Calculated properties

Within GFN1-xTB (tight binding), BN (P63/mmc) (started as NiAs type) is found to have an energy relative to the Fmm2 phase of 1863 meV/atom.

Within LDA+U, rhombohedral ordered Mg0.5Zn0.5O (R-3m) (remark: doubtful: it includes the strain energy of another functional's geometry) is found to have an energy relative to the Fmm2 phase of -37.37 meV/atom.